First-principles data

r²SCAN ΔSCF gives a Ga atom (with a share of the trapped electrons; neighbours O at 1.89, 1.90 and 1.91 Å; nearest metal Ga at 2.37 Å; 2.28 Å from the defect) at interstitial H (charge -1; as a hydroxyl; nearest metals Ga at 2.3 Å, Ga at 2.6 Å, In at 2.9 Å, Ga at 2.9 Å and Zn at 3.0 Å) in amorphous InGaZnO₄ generated with a cooling rate of 270 K/ps (remark: not checked against measurements; a learned potential made the glass; metals trap two of the electrons, and in HSE06 such forms are almost never as stable as charge +1; includes a lasting rearrangement of the glass; without the cell's charged background, about 0.2 eV higher per unit of positive charge) a Ga 2p binding energy relative to the average for gallium in the defect-free film of 0.03 eV.
ωB97M-V with measured sublimation enthalpies and rev-vdW-DF2's formation energy of the solid predicts that the process that consumes MoI₄(g) and 9 SiH₂Cl₂(g) to deposit MoSi₂(s) and evolve SiI₄(g), 6 SiHCl₃(g) and 6 H₂(g) (remark: this method missed its lab check) has a heat of reaction at 298 K (ΔH) of -4.81 eV.
r²SCAN+rVV10 gives the 180° domain wall on (21-30) in wurtzite AlP (an IDB* with a kink every 2½ cells, whose step moves those kinks, at +3% biaxial strain across the polar axis) a d_mean(Al) inside a domain of 2.406 Å, a mean Al bond length at the domain wall of 2.402 Å and a mean bond length about Al atoms at the energy maximum along the wall-migration path of 2.398 Å.
B3LYP-D4/C-PCM with no outer waters predicts that aqueous [VO(O2)(OH)(H2O)3] (distorted pentagonal bipyramidal, singlet, ligand bound by 2 O; ligand, in any protonation state: peroxide) has a highest vibrational wavenumber in the harmonic approximation of 3847 cm^-1.